## HfTl4S4 [I-4]
PBE results
enthalpy of formation: -0.74 eV per atom

## Li2CrF4 [C2/m]
r2SCAN+U results
enthalpy of formation: -2.94 eV per atom

## WCrCl6 [R3]
r2SCAN+U results
enthalpy of formation: -1.10 eV per atom

## VZrKF7 [Pnna]
r2SCAN+U results
enthalpy of formation: -3.59 eV per atom

## Cr2Ca2Si2C [I4/mmm]
r²SCAN results
enthalpy of formation: -0.32 eV per atom

## CuK3Ge4 [Pmmn]
PBE results
enthalpy of formation: -0.20 eV per atom

## NiTl3Cl5 [I4/mcm]
PBE results
enthalpy of formation: -0.88 eV per atom

## Ga2Lu [Imma]
r²SCAN results
enthalpy of formation: -0.63 eV per atom

## Mn3ZnCu2O8 [R-3m]
r2SCAN+rVV10 results
enthalpy of formation: -1.70 eV per atom

## Li2TiSe3 [C2/m]
r²SCAN results
enthalpy of formation: -1.36 eV per atom

## Pt4CoCr3 [P4/mmm]
PBE results
enthalpy of formation: -0.24 eV per atom

## TlZn4RbSb4 [I4]
r²SCAN results
enthalpy of formation: -0.17 eV per atom

## Zn3Cs2N2S [Pc]
r²SCAN results
enthalpy of formation: -0.43 eV per atom

## IrCsO4 [Ima2]
r2SCAN+rVV10 results
enthalpy of formation: -0.94 eV per atom

## Ni3CoMn3Mg [P4mm]
r²SCAN results
enthalpy of formation: -0.22 eV per atom

## CaAu2C4N4 [P2/m]
r²SCAN results
enthalpy of formation: -0.09 eV per atom

## FeRbTe2 [I4/mcm]
PBE results
enthalpy of formation: -0.37 eV per atom

## ordered Hf0.5Zr0.5Co2 [F-43m]
PBE results
enthalpy of formation: -0.34 eV per atom

## Fe11Co3Ir2 [P4/mmm]
r²SCAN results
enthalpy of formation: -0.16 eV per atom

## MnNiRb2Br6 [I4/m]
r2SCAN+U+rVV10 results
enthalpy of formation: -1.37 eV per atom

## NbK2Cl6 [P4/mnc]
r²SCAN results
enthalpy of formation: -1.91 eV per atom
measured: NbK2Cl6 (Fm-3m): formation enthalpy -1594 kJ/mol, or -1.836 eV/atom

## NaNO3 [P6_3/mmc]
r²SCAN results
enthalpy of formation: -0.93 eV per atom
measured: NaNO3 (R-3c): formation enthalpy -467.9 kJ/mol (298 K)

## Sr2NiSbO6 [R-3]
r²SCAN results
enthalpy of formation: -2.15 eV per atom

## YCo4B4 [P42/n]
r²SCAN results
enthalpy of formation: -0.44 eV per atom